First-principles data

crystal  case  method  remark  stable charge across the gap of amorphous HfO2 [e]
Al on Hf's site near the interface of amorphous HfO2 on amorphous Al2O3  1.6 Å into the amorphous HfO2 from interface 2, at a site bonded to 7 O  TASK  one site in one model; shallow levels aren't counted; includes a wider rearrangement of the stack  -1